Computed values

GGA-PBEsol gives wurtzite GaN with Mg on 16.7% of the cation sites and Ti on 16.7% of the cation sites ((0001) film at 0% biaxial strain, one quasi-random Ga32Mg8Ti8N48 cell) (remark: not checked against measurements) a kt2 (electromechanical coupling) of 3.9 %.
scalar-relativistic MP2 predicts that an isolated pair of neutral H and Bi atoms (lowest electronic state found, head-on collision, by centre-of-mass energy) (remark: not checked against measurements; lacks spin-orbit coupling, which matters here) has a classical turning point at 1 eV of 1.288 Å, a classical turning point at 3 eV of 1.200 Å, a classical turning point at 10 eV of 1.028 Å, a classical turning point at 30 eV of 0.816 Å and a classical turning point at 100 eV of 0.574 Å.
transition-state theory on rev-vdW-DF2//r²SCAN+rVV10 gives the reaction Ru(EtCp)2 → C14H17Ru* + H* (by C-H scission, on the surface's metal atoms; Ru(EtCp)2 = bis(ethylcyclopentadienyl)ruthenium) at a full inhibitor layer of butanethiol (bound by BuSH → C4H9S* + ½ H2; 5.6 per nm²) on clean TiN(100) surface (1.78 nm² cell, gas at 10 Pa) (remark: not checked against measurements; from a constrained structure, not a true saddle; its electronic state is in doubt; the inhibitors move aside, over an unknown barrier; the reference layer relaxed to a lower form; with estimated vibrations) an Arrhenius activation energy Ea with the adsorbed state as initial state, T = 250 °C of 4.15 eV and a log k (base 10, k in s⁻¹) for the surface reaction from the adsorbed state at 250 °C of -26.5.
transition-state theory on optB88-vdW//r²SCAN+rVV10 (no better than guessing on published processes) predicts that the initial uptake of tetrakis(dimethylamido)hafnium after the inhibitor aniline (100 Pa; a layer with a one-molecule gap in each cell wherever it stays) on pristine W(110) against a β-Si3N4(0001) surface carrying 6.0 OH and 6.0 NH groups per nm² (precursor at 10 Pa) (remark: r2SCAN+rVV10 missed its lab check on sticking probabilities; first steps on ideal surfaces, not a film's selectivity; the slab has a lower form; this approach missed its lab check on selectivity; uptake on W(110) may be too high) has a log10(rate on W(110) / rate on hydroxylated Si3N4) at 150 °C of 0.0, a log10(rate on W(110) / rate on hydroxylated Si3N4) at 250 °C of 0.0 and a log10(rate on W(110) / rate on hydroxylated Si3N4) at 350 °C of 0.0.
r²SCAN+rVV10 predicts that the etch step (*CH2)(*O)2SiF + HF(g) + NH3(g) → (*CH2)(*O)SiF2 + *OH + NH3(g) (HF breaking the Si-O back bond, with NH3 as the proton's relay; CH2 in place of one of the site's O neighbours) on (101) surface of α-cristobalite SiO2 with a single-silanol density of 4.9 nm⁻² (1.63 nm² cell) (remark: not checked against measurements; a lower adsorbed state, with the proton already passed, may exist) has a ΔE_ads of the co-adsorbed reactant pair (negative if favorable) of -1.53 eV.
HSE06 on r²SCAN+rVV10 geometries gives the ferroelectric orthorhombic phase of HfO2 with 12.5% Ce on cation sites, the dopants in a cluster of adjacent sites (stress-free, Hf28Ce4O64 cell, uniform polarization reversal with oxygen crossing the cation planes, through Pbcm) (remark: not checked against measurements) an activation barrier for ferroelectric switching of 193.0 meV per formula unit.
ωB97M-V/C-PCM//B3LYP-D4 gives the aqueous oxidation of the Si-H bond of Si(SiH3)(PH2)(OH)-H (a cluster model of silicon with phosphorus) by H2O2 (3 further explicit waters, etchant at 1 mol/L, multistep oxidation) (remark: this method missed its lab check; the change with temperature is unreliable) a base-10 logarithm of the per-bond Eyring rate in s⁻¹ at 80 °C and an etchant concentration of 1 mol L⁻¹ of -7.4.
ωB97M-V//r²SCAN+rVV10 predicts that the reaction GeH4 → GeH3* + H* (opening one of the surface's Si-Si bonds) on Cl/Si(100)-(2×1) at one Cl per dimer atom (1.18 nm² cell) (remark: r2SCAN+rVV10 missed its lab check on barriers; an approximate top, which may be no true saddle) has a surface reaction barrier starting from the adsorbed state of 2.35 eV and a ΔE‡ relative to the separated reactants of 2.19 eV.
DLPNO-CCSD(T)/CBS//B3LYP-D4 plus ωB97M-V/SMD solvation predicts that the aqueous cleavage of the Si-O bond of Si(CH3)3-OSi(OH)3 (a cluster model of a silylated oxide or low-k film) by water (3 further explicit waters, in pure water, direct path with no adduct) (remark: this method missed its lab check) has a relative Gibbs energy of the pre-reactive complex (25 °C, separated reactants as zero) of 12.1 kJ mol⁻¹, a free-energy barrier from the separated reactants for forming one Si–O bond and cleaving another Si–O bond with 3 hydrogen transfers at 25 °C of 156.4 kJ mol⁻¹ and a relative free energy of the product complex (PC) at 25 °C, with the sum of the isolated reactants set to zero of 28.7 kJ mol⁻¹.
r²SCAN predicts that substitutional Ti on the In sublattice at an anti-phase boundary on (110) in indium arsenide (InAs) [F-43m] (after sliding sideways from the ideal structure, charge +1) (remark: not checked against measurements; the reference site may not be converged) has an E_seg at the site nearest the fault plane, negative for binding of 0.657 eV and a minimum segregation energy among sites near the fault, negative if attractive of 0.024 eV.
ωB97M-V//ωB97X-D3(BJ) gives gaseous BCl(StBu) (name: (tert-butanethiolato)chloroboron) (remark: not checked against measurements) an EA (adiabatic) of 1.13 eV.
optB88-vdW//rev-vdW-DF2 gives the reaction CH3C(C)CHC* → CH2C(C)CHC* + H* on Ru(0001) (remark: the same calculation in rev-vdW-DF2 missed its lab check) an intrinsic activation energy of the surface step, from the adsorbed reactant of 0.87 eV.